DFT results

| compound | theory | remark | result |
|---|---|---|---|
| Si/V_C-graphene (one Si atom, single vacancy, free-standing sheet) | rev-vdW-DF2 on r2SCAN+rVV10 geometries | barely checked against measurements | energy of the deepest site relative to adsorption on the pristine sheet -7.79 eV |
| single Na adatom on suspended graphene with one C vacancy, biaxially stretched by 2% | HSE06+rVV10 on r2SCAN+rVV10 geometries | the same calculation in r2SCAN+rVV10 missed its lab check; the saddle is unconfirmed | energy at the through-sheet saddle point with respect to an adatom on the defect-free sheet 3.73 eV |
| 1T-HfSe₂ monolayer, free-standing, with one top-side Se point vacancy and one Pt atom | r2SCAN+rVV10 | this method missed its lab check | energy at the through-sheet saddle point with respect to an adatom on the defect-free sheet -0.87 eV |
| one C atom on free-standing graphene with a Stone-Wales defect | r2SCAN+rVV10 | barely checked against measurements; bonds of the sheet break open; new bonds form within the sheet | energy of the deepest site relative to adsorption on the pristine sheet -5.29 eV |
| one F atom on suspended monolayer graphene with a mono-H-terminated V6 vacancy (6 terminated rim atoms) | RPBE-D3(0) on r2SCAN+rVV10 geometries | barely checked against measurements | energy of the deepest site relative to adsorption on the pristine sheet -1.17 eV |
| 1T-TiS₂ monolayer, free-standing, with one top-side S point vacancy and one Sn atom | HSE06+rVV10 on r2SCAN+rVV10 geometries | the same calculation in r2SCAN+rVV10 missed its lab check | ΔE at the most stable site, relative to an adatom on the defect-free sheet -0.11 eV |
| one Br atom on freestanding O-doped porous graphene (one C₆ ring removed, O substituting for the 6 rim atoms) | RPBE-D3(0) on r2SCAN+rVV10 geometries | barely checked against measurements | energy of the deepest site relative to adsorption on the pristine sheet -0.11 eV |